Q: What does TASK give for Sr4AlGa3O10 (Fmm2, no. 42)?
A: The effective mass of electrons is 0.33 m₀.

Task: estimate the HISS result for GeZr3C3Sn (Amm2, no. 38) (in the GeTa3C3Sn lattice).
Answer: calculated energy gap 0.00 eV